First-principles data

Co2HfSi2 (I4/mmm), Ir_Hf, 20% Ir substitution | DFT-r2SCAN | unit-cell parameter a 3.700 Å | lattice constant c 9.585 Å | average of the 16 shortest interatomic distances from the doping site 2.987 Å | per-atom volume change ΔV/V0 0.400 %